## orthorhombic Hf₀.₅Zr₀.₅O₂ capacitor with W(001) electrodes, O atom (bonded to 1 Hf at 2.10 Å and 2 Zr at 2.12 to 2.17 Å; 3.9 Å into the orthorhombic Hf0.5Zr0.5O2 from the electrode's outer plane that the polarization points away from) in a stack
PBEsol ΔSCF on r2SCAN geometries results
remark: atoms' shifts narrowly missed their lab check; one small model of the interface; the oxide's binding energies are probably too high
O 1s BE (vs. E_F, calibrated to one measured line): 530.76 eV

## HF + Si(NH₂)(OSiH₃)₃ → SiF(NH₂)(OSiH₃)₂ + SiH₃(OH) (in water), undissociated molecules at 1 mol/L in pure water, no explicit solvent
LC-ωPBE-D3(BJ)/SMD//B3LYP-D4 results
remark: checked against only a few measurements; the continuum hydrates HF too weakly
free energy of reaction ΔG_r (T = 25 °C): -28.5 kJ/mol

## InGaZnO₄ in the amorphous phase, O atom (of those within 4 Å) whose 1s level changes most at an O vacancy holding one H (charge -1; with two electrons trapped on metals)
LAK on r2SCAN geometries results
remark: such values missed their lab check; a learned potential made the glass; some sites may ionize in a larger cell; some sites aren't minima in HSE06; some sites include a lasting rearrangement of the glass; most sites are probably less stable than at charge +1
average absolute ¹⁷O quadrupole coupling constant C_Q for 47 sites: 3.67 MHz
¹⁷O C_Q magnitude (min of 47 sites): 1.62 MHz
upper end of the range of ¹⁷O C_Q magnitudes across 47 sites: 5.92 MHz
site-to-site variation in the absolute ¹⁷O quadrupole coupling constant C_Q (1σ, 47 sites): 1.07 MHz
average absolute ¹⁷O quadrupole coupling constant C_Q for the 4 sites where O is bonded to 2 Ga and 1 Zn: 4.48 MHz
average absolute ¹⁷O quadrupole coupling constant C_Q for the 4 sites where O is bonded to 1 Ga and 2 Zn: 3.76 MHz

## bare RuAl(110), surface Ru atom (bonded to 6 Al and 4 Ru, and to O of the adsorbate; level with the adsorbate-free surface's top heavy atom; one of 4 alike) beside reacted H2O2 (split into 2 × OH (on Al and Ru)), coverage 1.00 per nm²
RPBE ΔSCF on r2SCAN+rVV10 geometries results
remark: its lab check passed, but had no case like this; its calibration, in a metal, may not carry over; other products may be lower
Ru 3d5/2 BE (vs. E_F, one-point calibration to experiment): 278.67 eV

## SiGe (F-43m) with P on 6.25% of the Si sites (1.5×10²¹ cm⁻³), ordered alloy, periodic array of neutral dopants, at the undoped r2SCAN lattice, no spin-orbit coupling
DFT (r2SCAN) results
remark: the same calculation in HSE06 missed its lab check; the sampled k-points may miss some valleys
Fermi level relative to the valence band maximum: 1.115 eV
optical effective mass of electrons m*_opt: 0.406 m₀
bare plasma energy: 2.23 eV

## amorphous In-Ga-Zn-O (In:Ga:Zn = 10:1:1), O atom (bonded to 3 In; 2.70 Å from the defect) (the lower in coupling of 2 such) at an O vacancy (charge 0; the missing O was bonded to 3 In; nearest metals In at 1.8 Å, In at 2.3 Å, In at 2.3 Å, In at 3.1 Å and In at 3.6 Å)
LAK on r2SCAN geometries results
remark: such values missed their lab check; a learned potential made the glass; it may ionize in a larger cell
¹⁷O quadrupolar coupling constant C_Q: 4.46 MHz

## HfSiO4 (I41/amd), N on O's site next to a vacancy of O, charge 0, spin 1/2, about Cs symmetry, nucleus: Hf with 1 N at 2.11 Å and 7 O at 2.12 to 2.33 Å, 3.54 Å from the atom with the most spin
r2SCAN on HSE06 geometries results
remark: this charge is never the stable one; the isotropic part lacks core polarization
isotropic component of the ¹⁷⁷Hf hyperfine tensor: 65.5 MHz
¹⁷⁷Hf anisotropic hyperfine parameter b (A∥ = a + 2b): 3.74 MHz

## Si–K pair (neutral atoms, isolated), lowest electronic state found, head-on collision, by centre-of-mass energy
scalar-relativistic MP2 results
remark: not checked against measurements
internuclear separation at closest approach for E = 1 eV: 2.143 angstrom
internuclear separation at closest approach for E = 3 eV: 1.932 angstrom
internuclear separation at closest approach for E = 10 eV: 1.550 angstrom
internuclear separation at closest approach for E = 30 eV: 1.250 angstrom
internuclear separation at closest approach for E = 100 eV: 0.953 angstrom
internuclear separation at closest approach for E = 300 eV: 0.660 angstrom

## zinc blende Ge₀.₅Si₀.₅ (No. 216), vanadium replacing silicon, ordered model, charge -1, 2 unpaired electrons
PBEsol (partly with r2SCAN force constants) + T-matrix results
remark: not checked against measurements; leaves out scattering by the defect's spin or reorientation; from a small supercell, whose images affect the defect strongly; the real, disordered material conducts heat much less well
ν_res for phonon scattering: 2.0 THz

## AlSb (No. 216), C_Al
hybrid DFT (HSE06) results
remark: this method missed its lab check
maximum stable charge state: 1 e
minimum stable charge q_min: -1 e

## gaseous AlMe2(OSiH3), name: dimethyl(siloxo)aluminium
ωB97M-V//ωB97X-D3(BJ) results
C 2p weight in the hole orbital created by vertical ionization: 67 %
O 2p weight in the hole orbital created by vertical ionization: 13 %
H 1s weight in the hole orbital created by vertical ionization: 8 %
Al 3p weight in the hole orbital created by vertical ionization: 5 %
C 2s weight in the hole orbital created by vertical ionization: 4 %
r_rms (ionized orbital, vertical ionization): 2.1 angstrom

## CaMgSi₂O₆ glass, reaction Ca-O + H2O → Ca-OH + H-O of one molecule with one Ca-O bond, at one 2.27 Å bond picked as typical, with the attacked Ca bonded to 6 O, and the leaving O to 1 Si and 2 Ca at angles of 117° and 135° to the bond, in the product
r2SCAN+rVV10 results
remark: a learned potential made the glass; other bonds change too; the attacked bond doesn't fully break
Bader charge on the attacked Ca atom: 1.63 e
net atomic charge of the leaving O from Bader analysis: -1.51 e
Bader charge q of the O from the incoming molecule: -1.37 e
Bader charge on the transferred H atom: 0.64 e